Computed values

Compound & Symmetry & Case & Theory & Result \\
\hline
ordered In$_{0.5}$Al$_{0.5}$P & P$\bar{4}$m2 & platinum interstitial defect (Pt$_{\mathrm{i}}$) & DD-RSH-CAM & r$_{min}$(Pt–P), charge state q = +2 2.16 Å; r$_{min}$(Pt–P), charge state q = +1 2.24 Å; r$_{min}$(Pt–P), charge state q = 0 2.35 Å \\
GaAl3P4 & P-43m & Pt on Ga's site, an ordered alloy & DFT-r2SCAN & r$_{min}$(Pt–P), charge state q = +2 2.33 Å; off-center displacement of Pt (charge state +2) 0.05 Å; r$_{min}$(Pt–P), charge state q = -2 2.36 Å; off-center displacement of Pt (charge state -2) 0.01 Å \\